Formula  Symmetry  Case  Method  n_film(365 nm)  Imaginary part of the film's refractive index at 365 nm
monoclinic Sc4SiTe3  P2/c  gap: HSE06, wavelength: 365, period: 40, width: 12, height: 150  r²SCAN, with independent particles  2.85  1.62
cubic Zr4Ag2O  Fd-3m  gap: HSE06, wavelength: 365, period: 100, width: 30, height: 150  r²SCAN, with independent particles  2.39  2.70